Simulation summary

*IrF₆ → *IrF₅ + *F on Ir(111) predosed with silicon to 7.8 atoms nm⁻², 1.03 nm² cell
functional: rev-vdW-DF2
remark: the surface itself rearranges; further bonds break past the saddle
breaking Ir-F bond distance at the TS: 2.41 angstrom
magnitude of the imaginary frequency at the transition state in the rigid-slab approximation: 61 cm⁻¹
net charge on the adsorbate at the saddle point (Bader partitioning): -2.50 e
ΔE_ZPE‡ for the forward reaction: -0.01 eV